DFT results

## CrFeCuGa [P4mm], at 16 GPa
PBEsol results
magnetic moment per atom: 0.00 μB/atom

## zinc blende SnGe, +3% (001) biaxial strain
SCAN results
average DOS within approximately ±0.2 eV of the Fermi level: 0.056 states/eV per atom
total energy per atom referenced to zero strain: 13.24 meV atom⁻¹
average in-plane normal stress (+ tensile, − compressive): 2.352 GPa

## rutile tin dioxide [P42/mnm], uniaxial [001] strain of +2%
rigid-ion Morse (force field) results
total energy per atom referenced to zero strain: 5.081 meV atom⁻¹
uniaxial stress (tension positive): 6.744 GPa

## SnSi3O8 [C2]
rigid-ion Morse (force field) results
volume: 14.8 Å^3/atom

## Ga2Al3P2As3 [Imm2], -2% (100) biaxial strain
PBE results
direction-averaged hole mass m_h (harmonic mean): 0.232 m₀
total energy per atom referenced to zero strain: 8.883 meV atom⁻¹
average in-plane normal stress (+ tensile, − compressive): -3.162 GPa

## Sn5Ga3 [R-3m]
SevenNet-0 (machine-learned potential) results
remark: doubtful: it relaxed to a cell whose proportions differ from the given one's by over 8%
lowest optical phonon frequency at Γ (imaginary shown as negative): -58.63 cm⁻¹

## MnFe2NiB2 [Fmm2]
LDA results
average DOS within approximately ±0.2 eV of the Fermi level: 0.586 states/eV per atom
electron spin polarization in an energy window around E_F: 7.82 %
highest spin magnetic moment among all atomic sites: 2.288 μB

## In3As2Sb [P3m1]
LDA results
formation energy from the elements: -0.15 eV atom⁻¹

## AgCdC12 [P6/mmm]
PBE results
average DOS within approximately ±0.4 eV of the Fermi level: 0.083 states/eV per atom

## CaPbTi2O6 [P4mm]
r²SCAN results
theoretical bandgap: 1.87 eV

## CdHgTe2 [P-4m2], at 2 gigapascals
PBEsol results
unit cell dimension a: 4.540 Å
c-axis lattice parameter: 6.399 Å
density: 7.155 g/cm3
mean distance to the closest neighbouring atom: 2.774 Å
smallest first-neighbour distance of mercury: 2.782 Å
longest Hg bond length in the first coordination shell: 2.782 Å

## WMoSe3Te, sheet
rev-vdW-DF2 results
remark: doubtful
ionization potential: 5.50 eV

## sodium stannate [Cmcm]
PBEsol results
Debye temperature (elastic): 352.9 K

## HfZrTi2O8 [Imm2], +0.8% (001) biaxial strain
PBEsol results
longest Hf bond length in the first coordination shell: 2.086 Å
out-of-plane strain normal to (001): -0.465 %

## lanthanum ferrite [Pm-3m], at 3 gigapascals
PBEsol results
density: 7.417 g/cm3
mean distance to the closest neighbouring atom: 2.051 Å
minimum distance from Fe to any other atom: 1.894 Å
experiment: LaFeO3 (orthorhombic, Pnma) at ambient pressure: density 6.63 g/cm³

## K2HgO2 [I4/mmm], -3% (110) biaxial strain
PBEsol results
average in-plane normal stress (+ tensile, − compressive): -3.324 GPa

## bcc iron
AM05 results
average DOS within approximately ±0.2 eV of the Fermi level: 0.933 states/eV per atom
Fermi-surface average of v_F: 4.130 10⁵ m/s
electron spin polarization in an energy window around E_F: 46.75 %
G_VRH: 95.77 GPa
VRH Young's modulus: 249.0 GPa
elastic tensor component C11: 298.7 GPa
experiment: shear modulus 82 GPa (α bcc), Young's modulus 197 GPa (298 K), C11 237 GPa (bcc, 250 K)

## Cu2SSe [P-6m2], at 4 gigapascals
PBE+D2 results
average DOS within approximately ±0.2 eV of the Fermi level: 0.647 states/eV per atom
Fermi-surface average of v_F: 4.817 10⁵ m/s

## GeSi7 [P-43m]
PBEsol results
remark: without LO-TO splitting
maximum zone-center phonon frequency (no LO-TO splitting): 498 cm⁻¹

## cadmium oxide, 2D form
LDA results
ω_max(Γ) of the simulation cell: 460.4 cm⁻¹

## PbCrGeO5 [C2/c]
PBE+U results
formation energy from the elements: -1.95 eV atom⁻¹

## InGaAlP3 [P3m1], -1% biaxial strain in the (10-10) plane
PBE results
total energy per atom referenced to zero strain: 1.939 meV atom⁻¹
average in-plane normal stress (+ tensile, − compressive): -1.490 GPa

## KYIrO4 [I4mm]
PBEsol results
magnetic moment per atom: 0.06 μB/atom

## InCrV2O8 [C2/m], -3% (001) biaxial strain
PBE results
highest spin magnetic moment among all atomic sites: 2.828 μB